Calculated properties

HSE06+D3 gives C10H4O2Se4 in P-1 a conduction-band effective mass of 2.89 m_0.
DFT-HSE06 gives K2TiPoO6 in Fm-3m a conduction-band effective mass of 0.34 m_0.
GLLB-SC gives Ba2TiSnO6 in P4/mmm a conduction-band effective mass of 0.44 m_0.
GAM gives CsZn2I5 in C2 a conduction-band effective mass of 0.36 m_0.
LMBJ predicts that Rb3RhH6 in Fm-3m (under 6 GPa pressure) has a conduction-band effective mass of 0.71 m_0.
LAK gives SrLa2Nb2O9 in I4/mmm a conduction-band effective mass of 0.47 m_0.
DFT-r2SCAN predicts that Cs2AlGaC4O12 in P-1 has a conduction-band effective mass of 1.35 m_0.
DFT-r2SCAN predicts that Sr2Pb3O8 in C2/m has a conduction-band effective mass of 0.37 m_0.
WC predicts that SrNa2SiTe4 in I222 has a conduction-band effective mass of 0.35 m_0.
DFT-r2SCAN predicts that GaAl2B2P5 in R3m has a conduction-band effective mass of 0.39 m_0.
GLLB-SC predicts that Sr4PbSnS6 in C2/m (remark: doubtful) has a conduction-band effective mass of 0.27 m_0.
TASK gives sodium peroxide in Cmce a conduction-band effective mass of 1.73 m_0.
DFT-HSE06 gives CdMg7S6Se2 in P3m1 a conduction-band effective mass of 0.30 m_0.
AM05 predicts that B2CS in I-42d has a conduction-band effective mass of 0.36 m_0.
DFT-r2SCAN predicts that 2H-strontium nickelate (under 6 GPa pressure) has a conduction-band effective mass of 1.27 m_0.
mBJ predicts that Al5As3Se3 in Pmm2 (under 1.5 GPa pressure) (remark: doubtful) has a conduction-band effective mass of 0.38 m_0.
DFT-PBEsol predicts that Pb5SSe4 in Immm (remark: doubtful) has a conduction-band effective mass of 0.12 m_0.
DFT-PBEsol predicts that InAl3As2P2 in P3m1 ([11-20] axis strained by -1.5%, remaining dimensions unchanged) has a conduction-band effective mass of 0.36 m_0.
DFT-PBEsol gives Sc5AgSe8 in I-4 a conduction-band effective mass of 0.74 m_0.
TASK gives Sr2SnGeP4 in I-4 a conduction-band effective mass of 0.61 m_0.
mBEEF gives Y4GaAlN6 in C2/m a conduction-band effective mass of 0.36 m_0.
MGGAC gives SnSi5N8 in Pm (+6.75% shear strain between [010] and [001]) a conduction-band effective mass of 0.54 m_0.
MVS gives BaCaRuGaO6 in F-43m (remark: not the ground state) a conduction-band effective mass of 1.18 m_0.
DFT-PBEsol gives MgCd2Zn3Te6 in Pmm2 a conduction-band effective mass of 0.09 m_0.